Task: estimate the HSE06 hybrid DFT result for Pb4SnS3Se2 (space group Cm).
Answer: volume 28 Å³ per atom

Task: estimate the r2SCAN meta-GGA result for a Ge atom occupying a Se lattice site (site 1 of 2) in 4Hb-TaSe2 (sublattice concentration 1/24).
Answer: density of states within about 0.4 eV of the Fermi level 0.514 states/eV per atom

Q: What does DFT-LDA give for Fe2Co3Ga (space group P-3m1)?
A: The theoretical band gap is 0.0 eV.

Q: What does r2SCAN meta-GGA give for Sr3SnGe2F18 (space group Immm, #71)?
A: The volume is 19 Å³ per atom.